{"compound": "C12H18Co3N4O18", "space_group": "P-1", "method": "r2SCAN+U+rVV10", "mean N Bader volume [Å³]": 13.0, "mean H Bader volume [Å³]": 2.1, "mean Co Bader volume [Å³]": 9.4, "mean C Bader volume [Å³]": 6.7, "mean O Bader volume [Å³]": 15.7}
{"compound": "AlIn2Hf6", "space_group": "P-62m", "method": "r2SCAN", "λ at the reflectance dip [nm]": 460, "R_min at the reflectivity dip [%]": 36}
{"compound": "CaMg2Pd2Sn2", "space_group": "R-3m", "method": "r2SCAN", "Vzz(Ca) [×10²¹ V/m²]": 0.15, "η of the EFG at Ca": 0.00, "magnitude of the Ca quadrupole coupling constant [MHz]": 0.153, "highest Ca NQR frequency [MHz]": 0.033, "Vzz(Mg) [×10²¹ V/m²]": 0.90, "η of the EFG at Mg": 0.00}
{"compound": "VCrLa2S6", "space_group": "P21/c", "method": "r2SCAN", "avg. spin mag. moment per Cr (own + induced) [μB]": 3, "avg. spin mag. moment per V (own + induced) [μB]": 2}